Computed values

vdW-DF-C09 gives BrINi (space group R3m) (+4.5% biaxial strain in (0001), no Poisson relaxation) a calculated band gap of 0.53 eV.
PBEsol gives ordered AlAs₀.₂₅Sb₀.₇₅ (space group Cmmm) (under 2 GPa pressure) a volume of 20.1 Å³ per atom.
r2SCAN predicts that Ca3Sr (space group Pm-3m) has a shear modulus (Hill average) of 7.41 GPa, a Young's modulus (Hill average) of 19.22 GPa, an elastic constant C11 of 19.69 GPa, an elastic constant C12 of 13.80 GPa, an elastic constant C44 of 13.50 GPa and a Poisson's ratio (Hill average) of 0.297.
Measurements on unstrained GdN (Fm-3m) find a saturation moment per atom of 3.3 μB (0 K). PBE predicts that rock salt GdN (+1% (110) biaxial strain) has a net magnetic moment of 3.50 μB per atom.
rigid-ion Morse (force field) predicts that O₃SiZn (space group C2/m) (+1% uniaxial deformation along [010]) (remark: doubtful: it relaxed to a cell whose proportions differ from the given one's by over 8%) has an energy relative to the unstrained cell of 0.693 meV/atom and a uniaxial stress, positive in tension of 1.890 GPa.
PBE0 gives ordered Mg₀.₅Hg₀.₂₅Zn₀.₂₅Te (space group R3m) a calculated smallest direct gap of 1.940 eV.
Experiment gives unstrained GeS (Pnma) a band gap of 1.65 eV. PBE0@PBE gives orthorhombic GeS (+2% (100) biaxial strain) a calculated band gap of 2.56 eV.
PBEsol predicts that Al₂As₇Ga₂In₃ (space group R3m) (-1% (0001) biaxial strain) has a volume of 24.7 Å³ per atom.
PBE gives cubic diamond (C) (+1% biaxial strain in (001), no Poisson relaxation) an energy relative to the unstrained cell of 3.939 meV/atom and a mean in-plane stress, positive in tension of 11.29 GPa.
LDA gives AlGaInSb₃ (space group Imm2) a calculated band gap of 0.29 eV.
PET-OMat-S+D3(BJ) (machine-learned potential) gives Na2CoGaO4 (space group C2/m) a volume of 9.9 Å³ per atom.
LDA gives BaO₂Sn (space group P4/nmm) (remark: doubtful: it includes the strain energy of another functional's geometry) a formation energy of -1.91 eV per atom.
PBE gives cubic Br₆K₂Re (+1.2% (001) biaxial strain) (remark: not the ground state) a largest spin moment on one atom of 2.352 μB, an energy relative to the unstrained cell of 0.369 meV/atom and a mean in-plane stress, positive in tension of 0.172 GPa.
PBE gives a 2D sheet of AuHO₂ (uniaxial strain of -1.5% parallel to the shortest primitive vector) (remark: doubtful) an electron affinity of 4.89 eV.
PBEsol predicts that AgAl₂Cu (space group P3m1) has a lowest optical phonon at the zone centre (negative if imaginary) of 74.52 cm⁻¹.
PBE predicts that Cu₅Mn₂Nb₈ (space group P4₂/mnm) has a lattice constant a of 9.562 Å and a lattice constant c of 5.148 Å.